LDA predicts that a nickel-for-palladium substitution (NiPd) in PdGa5 in I4/mcm (1 in 4) (remark: doubtful) has a density of states within about 0.4 eV of the Fermi level of 0.255 states/eV per atom.

BEEF-vdW gives neutral antisite cobalt on the gold sublattice (Co_Au) in V2Co2Au in P4/mbm (30-atom cell) a density of states within about 0.4 eV of the Fermi level of 1.026 states/eV per atom, a spin polarisation near the Fermi level of 1.37 %, a net spin moment of the cell of 1.02 μB and a largest spin moment on one atom of 1.136 μB.

PBEsol predicts that a neutral palladium monovacancy (VPd) in Pt6PdSn in P4/mmm (32-atom cell) has a density of states within about 0.4 eV of the Fermi level of 0.988 states/eV per atom.

r2SCAN gives Hf substituting for Ti (site 1 of 2) in SrTi4O8 in R-3m (1 in 8) a density of states within about 0.4 eV of the Fermi level of 0.604 states/eV per atom.